| formula | space group | system | method | remark | result |
|---|---|---|---|---|---|
| monoclinic HfO2 | P21/c | Sc on Hf's site, net spin 1 μB at charge 0 and 0 μB at charge -1 | HSE06 | the same atoms are lower as another defect; such energies were too low in their lab check | vertical emission energy for radiative capture of an electron by the defect in charge state 0 3.87 eV |
| low quartz (silica) | - | Mg-on-Si substitution (Mg$_\text{Si}$), spin magnetic moments of 1 and 0 μB in charge states +1 and 0, respectively | HSE06 | it has rearranged away from the named sites; the same atoms are lower as another defect; such energies were too low in their lab check | vertical emission energy for radiative capture of an electron by the defect in charge state +1 4.97 eV; vertical absorption energy for exciting an electron from the defect at charge 0 to the conduction band 7.76 eV; vertical photoluminescence energy for hole capture at charge 0 0.06 eV; vertical optical transition energy for hole ionization at q = +1 2.85 eV |
| zinc-blende SiGe | F-43m | Co on Si's site, an ordered alloy, net spin 1 μB at charge 0 and 2 μB at charge -1 | HSE06 | may be a broken-symmetry spin state; such energies were too low in their lab check | vertical emission energy for radiative capture of an electron by the defect in charge state 0 0.69 eV; vertical absorption energy for exciting an electron from the defect at charge -1 to the conduction band 0.84 eV; vertical photoluminescence energy for hole capture at charge -1 0.26 eV; vertical optical transition energy for hole ionization at q = 0 0.40 eV |
| silicon (Si) | - | O–H complex (O$_\text{i}$–H$_\text{i}$), spin magnetic moments of 0 and 1 μB in charge states +1 and 0, respectively | r2SCAN | one charge is never the lowest (negative U); such energies were too low in their lab check | vertical emission energy for radiative capture of an electron by the defect in charge state +1 0.10 eV; vertical absorption energy for exciting an electron from the defect at charge 0 to the conduction band 0.19 eV; vertical photoluminescence energy for hole capture at charge 0 0.58 eV; vertical optical transition energy for hole ionization at q = +1 0.67 eV |
| 4H-silicon carbide | - | Be-on-C substitution (Be$_\text{C}$), k configuration on the C sublattice, M(q = 0) = 2 μ_B, M(q = -1) = 1 μ_B | HISS | the same atoms are lower as another defect; the spin is unsure; such values missed their lab check | vertical emission energy for radiative capture of an electron by the defect in charge state 0 1.23 eV; vertical absorption energy for exciting an electron from the defect at charge -1 to the conduction band 2.18 eV; vertical photoluminescence energy for hole capture at charge -1 1.50 eV; vertical optical transition energy for hole ionization at q = 0 2.45 eV |
| β-silicon nitride | - | Rh-on-Si substitution (Rh$_\text{Si}$), spin magnetic moments of 0 and 1 μB in charge states -3 and -4, respectively | HISS | one charge is never the lowest (negative U); the spin is unsure; an unsure charge correction; such values missed their lab check | vertical emission energy for radiative capture of an electron by the defect in charge state -3 0.34 eV; vertical absorption energy for exciting an electron from the defect at charge -4 to the conduction band 2.42 eV; vertical photoluminescence energy for hole capture at charge -4 4.20 eV; vertical optical transition energy for hole ionization at q = -3 6.29 eV |
| wurtzite GaN | P63mc | interstitial H, net spin 1 μB at charge 0 and 0 μB at charge -1 | DD-r²SCAN | one charge is never the lowest (negative U); such values missed their lab check | vertical emission energy for radiative capture of an electron by the defect in charge state 0 0.32 eV; vertical absorption energy for exciting an electron from the defect at charge -1 to the conduction band 2.37 eV; vertical photoluminescence energy for hole capture at charge -1 1.32 eV; vertical optical transition energy for hole ionization at q = 0 3.37 eV |
| monoclinic zirconia | - | Rh-on-Zr substitution (Rh$_\text{Zr}$), net magnetization 1 μB (q = -4), 0 μB (q = -5), metastable geometry for q = -4 | HSE06 | one charge is never the lowest (negative U); it has rearranged away from the named sites; the host also self-traps holes; such energies were too low in their lab check | vertical photoluminescence energy for hole capture at charge -5 3.43 eV |
| wurtzite AlN | P63mc | N on Al's site, net spin 1 μB at charge +3 and 0 μB at charge +2, in a metastable form at charge +2 | HISS | such values missed their lab check | vertical emission energy for radiative capture of an electron by the defect in charge state +3 4.59 eV; vertical absorption energy for exciting an electron from the defect at charge +2 to the conduction band 6.49 eV; vertical photoluminescence energy for hole capture at charge +2 0.13 eV; vertical optical transition energy for hole ionization at q = +3 2.03 eV |
| hexagonal lanthanum oxide | - | Zr-on-La substitution (Zr$_\text{La}$), spin magnetic moments of 1 and 0 μB in charge states 0 and -1, respectively | HISS | the host also self-traps holes; such values missed their lab check | vertical photoluminescence energy for hole capture at charge -1 4.56 eV |
| IGZO (InGaZnO$_4$) | #10 | Se-on-O substitution (Se$_\text{O}$), cation-ordered structure, O site coordinated by 1 Ga + 3 In, average distance 2.15 Å, total magnetic moment 1 μB for q = +1 and 0 μB for q = 0, metastable configuration for q = +1 | r2SCAN | one charge is never the lowest (negative U); such energies were too low in their lab check | vertical emission energy for radiative capture of an electron by the defect in charge state +1 1.03 eV; vertical optical transition energy for hole ionization at q = +1 0.76 eV |
| magnesium oxide (MgO) | - | S-on-O substitution (S$_\text{O}$), spin magnetic moments of 1 and 0 μB in charge states +1 and 0, respectively | r2SCAN | such energies were too low in their lab check | vertical emission energy for radiative capture of an electron by the defect in charge state +1 4.80 eV; vertical optical transition energy for hole ionization at q = +1 0.89 eV |
| indium phosphide (InP) | - | Li-on-In substitution (Li$_\text{In}$), spin magnetic moments of 1 and 0 μB in charge states -1 and -2, respectively | HSE06 | such energies were too low in their lab check | vertical emission energy for radiative capture of an electron by the defect in charge state -1 0.70 eV; vertical optical transition energy for hole ionization at q = -1 0.65 eV |
| Si2N2O | Cmc21 | Zn on Si's site, net spin 3 μB at charge +1 and 2 μB at charge 0, in a metastable form at charge 0 | HSE06 | the spin is unsure; such energies were too low in their lab check | vertical emission energy for radiative capture of an electron by the defect in charge state +1 5.24 eV; vertical optical transition energy for hole ionization at q = +1 1.36 eV |
| beta-gallium oxide | - | vacancy on the O sublattice (V$_\text{O}$), O site with Ga coordination number 4 and average bond distance 2.01 Å, supercell moment 0 μB for charge +2, 1 μB for charge +1, metastable atomic arrangement for charge +1 | HISS | one charge is never the lowest (negative U); the host also self-traps holes; such values missed their lab check | vertical photoluminescence energy for hole capture at charge +1 3.43 eV |
| diamond (carbon) | - | vacancy–Ge complex (V$_\text{C}$–Ge$_\text{C}$), spin magnetic moments of 1 and 0 μB in charge states -1 and -2, respectively | DD-r²SCAN | such values missed their lab check | vertical emission energy for radiative capture of an electron by the defect in charge state -1 2.66 eV; vertical absorption energy for exciting an electron from the defect at charge -2 to the conduction band 2.78 eV; vertical photoluminescence energy for hole capture at charge -2 2.81 eV; vertical optical transition energy for hole ionization at q = -1 2.92 eV |